Simulation summary

compound & symmetry & method & volume [Å³/atom] \\
\hline
NiLi$_2$P$_2$O$_7$ & P2$_1$ & r²SCAN+U & 11.2 \\
CrBaN$_2$ & I$\bar{4}$2d & DFT-r2SCAN & 15.7 \\